NiRhNb [P63/mmc, No. 194]; GGA-PBEsol; density of states within about 0.2 eV of the Fermi level: 0.568 states/eV per atom; shear modulus (Hill average): 81.55 GPa; Young's modulus (Hill average): 220.6 GPa; elastic constant C11: 386.8 GPa; elastic constant C12: 246.6 GPa; elastic constant C13: 127.0 GPa
Ba2SeH2 [I4/mmm]; r2SCAN+D3(BJ) (remark: doubtful); hole mass (harmonic mean over directions): 2.025 m_e
B1 TaC, +1.5% uniaxial strain along [111]; HSE; density of states within about 0.2 eV of the Fermi level: 0.260 states/eV per atom; mean Fermi velocity: 11.54 10⁵ m/s; energy relative to the unstrained cell: 3.849 meV/atom; uniaxial stress, positive in tension: 7.682 GPa
NiBaBr6 [R-3m, No. 166]; LDA; volume: 26 Å³ per atom
pseudocubic Si3P4 [P-43m], +0.75% biaxial strain in the (110) plane; HSE; calculated band gap: 1.0 eV
AuRhCuZn [F-43m]; HSEsol; calculated band gap: 0.0 eV
AlNi6Zr [P4/mmm, No. 123], +1.5% biaxial strain in the (110) plane; EAM (force field) (remark: without LO-TO splitting); top optical phonon: 323 cm⁻¹
AsSeCl [P3m1, No. 156]; HSE06+D3; lowest optical phonon at the zone centre (negative if imaginary): 88.72 cm⁻¹